DFT results

- wurtzite AlN (space group P63mc), Pd on Al's site, charge +1, spin 1, about C3v symmetry, nucleus: N with 3 Al at 1.93 to 1.94 Å and 1 Pd at 2.00 Å, 2.0 Å from the atom with the most spin: PBEsol on HSE06 geometries ¹⁴N isotropic hyperfine coupling constant 0.49 MHz, ¹⁴N dipolar HFCC A_dip (A∥ = A_iso + 2A_dip) -1.03 MHz, quadrupolar coupling constant C_Q for nitrogen-14 4.43 MHz, local spin population from Voronoi analysis 0.041 electrons
- BN (space group F-43m), Mg_B center, charge 0, spin 1/2, about C3v symmetry, nucleus: N with 3 B at 1.53 Å and 1 Mg at 1.87 Å, with the most spin: r²SCAN on HSE06 geometries (remark: in a test radical the isotropic part was over 25% off the all-electron value) ¹⁴N isotropic hyperfine coupling constant 21.5 MHz, ¹⁴N dipolar HFCC A_dip (A∥ = A_iso + 2A_dip) 17.6 MHz
- GaN, V_N–Sc_Ga, charge -1, spin 1, about Cs symmetry, nucleus: N with 4 Ga at 1.94 to 2.00 Å, 3.14 Å from the atom with the most spin: PBEsol on HSE06 geometries (remark: the ground state is unsure) ¹⁴N isotropic hyperfine coupling constant 20.1 MHz, ¹⁴N dipolar HFCC A_dip (A∥ = A_iso + 2A_dip) 1.58 MHz, quadrupolar coupling constant C_Q for nitrogen-14 0.36 MHz, local spin population from Voronoi analysis 0.082 electrons
- beta-Si3N4 (space group P63/m), Hg on Si's site, charge 0, spin 1, about Cs symmetry, nucleus: N with 2 Si at 1.73 Å and 1 Hg at 2.16 Å, with the most spin: DD-PBE0 on HSE06 geometries ¹⁴N isotropic hyperfine coupling constant 13.3 MHz, ¹⁴N dipolar HFCC A_dip (A∥ = A_iso + 2A_dip) 18.0 MHz, quadrupolar coupling constant C_Q for nitrogen-14 4.42 MHz, local spin population from Voronoi analysis 0.740 electrons